Simulation summary

Compound; Symmetry; Case; Functional; Remark; Result
CdPb₃S₄(100) surface; No. 44; 4.1 Å thick film; r2SCAN; -; ionization potential (IP) 5.22 eV
Al₃PdCo₂Zr₃(101̄0) surface; No. 189; 12.0 Å thick film; HSE06; doubtful: it includes the strain energy of another functional's geometry; E_surf 2.27 J/m2
Zn₆Pt₄La; No. 187; magnesium on the zinc site (11-fold site), substitution level 1/18; HSE06; doubtful: it includes the strain energy of another functional's geometry; substitution energy E_sub -0.42 eV
IrYSi₃; No. 107; gallium on the silicon site (5-fold site), substitution level 1/15; r²SCAN+D3(BJ)+SOC; doubtful: it includes the strain energy of another functional's geometry; substitution energy E_sub 0.27 eV
Ag₅MgSr; -; thin film exposing the (100) face, thickness ~7 Å, Li replacing the outermost Ag atoms; HSE06; -; computed VBM–CBM gap 0.00 eV
Ti₇HfN₄(010) surface; No. 44; 10.4 Å thick film; MACE-MPA-0 (machine-learned potential); -; E_surf 2.19 J/m2
Ni₂CoMo; -; thin film exposing the (001) face, t_film ≈ 8 Å, surface ∥ parent {0001}_hex, Ir replacing the outermost Co; HSE06; -; DOS near EF (about ±0.2 eV) 0.534 states/eV per atom
rock salt VN; No. 225; -; PBEsol; -; "refractive index at a wavelength of 589 nm 0.826; refractive index at a wavelength of 193 nm 2.292"
Rb2FeSe2O6; R-3m; In substituting for Fe, 1 in 4; HSE06; doubtful: it includes the strain energy of another functional's geometry; substitution energy E_sub 2.74 eV
BiAu₂Sr₂; No. 127; platinum on the gold site, substitution level 1/12; PBEsol; -; DOS near EF (about ±0.4 eV) 0.516 states/eV per atom
Ge₂Si₅C₅; No. 156; neutral germanium monovacancy (3-fold site), 48-atom host supercell; r2SCAN; -; "average outward breathing displacement of the defect's nearest neighbours 0.122 Å; maximum host-atom displacement 0.125 Å"
AcOH(101̄0) surface; No. 166; 6.0 Å thick film; BEEF-vdW; doubtful: it includes the strain energy of another functional's geometry; E_surf 1.07 J/m2